Simulation summary

[DD-r²SCAN] 4H-silicon carbide (P63mc), N dopant on a C site paired with a Ga dopant on a Si site, lowest formation energy configuration for each q (remark: not checked against measurements): lowest eigenvalue of the elastic dipole tensor in charge state 0 (positive for lattice expansion) = 1.9 eV, median of the three elastic dipole tensor eigenvalues for the defect with charge 0 (positive when the crystal tends to expand) = 1.9 eV, largest principal value of the elastic dipole tensor in charge state 0 (positive for lattice expansion) = 2.2 eV
[HSE06 on r²SCAN geometries] In-Ga-Zn oxide (amorphous, 4:1:1 metal atomic ratio), Zn atom (bonded to 5 O; to 6 O without the defect; 3.91 Å from the defect) at an O vacancy (charge +2; the missing O was bonded to 4 In; nearest metals In at 2.0 Å, In at 2.3 Å, In at 2.5 Å, In at 2.6 Å and In at 3.1 Å) (remark: such values missed their lab check; a learned potential made the glass; includes a lasting rearrangement of the glass): C_Q(⁶⁷Zn) = 9.2 MHz
[RPBE on r²SCAN geometries] hexagonal titanium (P63/mmc), (0001) intrinsic stacking fault of type I2 with an He interstitial (remark: not checked against measurements): ΔE_seg, most favourable site in the fault, negative values favouring segregation = -0.429 eV
[BEEF-vdW on rev-vdW-DF2 geometries] bare Pt(111), ordered monolayer of the alkyne C8H6 (R-C≡CH → RCC* + ½ H2, R = phenyl), 5 molecules per nm², 2 per cell (remark: this kind of calculation missed its lab check; such changes were mostly too negative; includes a rearrangement of the surface): coating-induced work function change = -2.37 eV
[rev-vdW-DF2] elementary step H2O2_ad → 2 OH_ad on Rh(111) with an O precoverage of 11.9 × 10¹⁴ atoms/cm², 1.01 nm² of surface per periodic cell (remark: not checked against measurements): reaction energy relative to isolated adsorbed species, without coadsorbate interactions = -1.18 eV
[HSE] hydrogen interstitial defect in amorphous In-Sn-Zn oxide of metal composition In:Sn:Zn = 3:1:2, averaged over samples, EF at the CBM, relative to ½H2 (remark: a learned potential made the glass; the activation energy is too high, to judge by measurements on In-Ga-Zn oxides): ΔEf(min) + ΔEm(long-range) for charge state +1 = -0.15 eV
[HSE] O vacancy with added 2 H near the interface of SiO2 on Si(001) (model 2), 1.4 Å deep in a-SiO2, measured from interface 1 (remark: one site in one model; shallow levels aren't counted): stable defect charge state q from VBM to CBM of Si = 0.00 e
[r²SCAN] zinc-blende GaAs (F-43m), B on Ga's site next to Cu on Ga's site, charge 0 (remark: such values missed their lab check, which had only other elements; the ground state's spin is unsure; one k-point can split like atoms by about 0.3 eV): gallium 2p initial-state core-level shift (CLS) in binding energy with respect to the pristine crystal, for the one atom with the lower value among 2 inequivalent types 3.3 Å from the center of the defect = -0.06 eV, initial-state Ga 2p core-level binding energy shift relative to the pristine crystal, averaged over 2 atoms at 3.3 Å from the defect center (higher value of 2 inequivalent site types at that distance) = 0.04 eV, initial-state Ga 2p BE shift vs. pristine bulk (one atom, 3.4 Å from defect center) = -0.10 eV, ΔEB(Ga 2p) relative to the perfect crystal (initial state, mean of 2 atoms 4.5 Å from the defect centre) = -0.18 eV, initial-state Ga 2p BE shift vs. pristine bulk (one atom, 5.1 Å from defect center) = 0.02 eV, initial-state Ga 2p BE shift vs. pristine bulk (one atom, 5.2 Å from defect center) = 0.02 eV
[HSE06 on r²SCAN+rVV10 geometries] substrate-free ZrO2 film 6 cation layers thick, cut parallel to the (100) plane of the cubic Fm-3m crystal, 1 H2O adsorbed on each surface per 26 Å² cell (remark: the same calculation in r2SCAN+rVV10 missed its lab check; the film left that phase as it relaxed, and what it became depends on the search; the bare film was held to its symmetry): average adsorption energy E_ads per H2O molecule, referenced to the clean slab (negative if favourable) = -3.624 eV
[RPBE//rev-vdW-DF2] the reaction Mo(acac)3* + H* → Mo(acac)2* + Hacac* on Mo(110) precovered with 9.1 H per nm², 1.75 nm² cell, Hacac: acetylacetone (enol), acac: acetylacetonate (remark: the barrier may be too low, as DFT didn't follow the whole path; DFT didn't follow the whole path): reaction barrier referenced to the separately adsorbed reactants = 2.54 eV
[harmonic transition-state theory on rev-vdW-DF2] the reaction Ta((CH3)3CN)(HN(CH3)2)(N(CH3)2)2N* → Ta((CH3)3CN)(N(CH3)2)2N* + HN(CH3)2* on N-terminated ε-TaN(10-11) (remark: this method missed its lab check on barriers): log10 of the forward rate constant in s⁻¹ at 200 °C = 9.7, log10 of the forward rate constant in s⁻¹ at 300 °C = 10.4, log10 of the forward rate constant in s⁻¹ at 400 °C = 10.9, log₁₀(k_−1/s⁻¹), reverse step, per site with θ = 1 for each reacting adsorbate, T = 300 °C = -5.7
[rev-vdW-DF2] Ti(C6H6)2(NH3) adsorbed on N/Ti-terminated TiN(100): d_max(Ti-C) within the adsorbate = 2.43 Å, largest C-C bond length inside the adsorbate = 1.44 Å, d(Ti–N) in the adsorbate = 2.40 Å